{"formula": "monoclinic HfO2", "sg": "P21/c", "case": "W on Hf's site next to interstitial O, charge +1, spin 1/2, about C1 symmetry", "xc": "PBEsol on HSE06 geometries", "remark": "this charge is never the stable one", "total hafnium spin population [electrons]": -0.02, "total oxygen spin population [electrons]": 1.02, "total tungsten spin population [electrons]": 0.00}